Computed values

AgHgSCl (space group Pmma, No. 51)
functional: MS2
remark: doubtful: it includes the strain energy of another functional's geometry
formation energy: -0.32 eV/atom

ordered ReS₀.₅Se₁.₅ (space group P-1, No. 2), 2D form, 2-layer
functional: DFT (LDA)
VBM depth below vacuum: 5.50 eV

K₂Ag₂GeS₄ (space group Fddd, No. 70), (001) surface plane, 20.7 Å slab
functional: HSE12s
CBM depth below vacuum: 2.49 eV

Co₆Ga₅Al (space group Cmmm, No. 65), (010) surface plane, 6.0 Å slab
functional: hybrid DFT (HSE06)
calculated energy band gap: 0.00 eV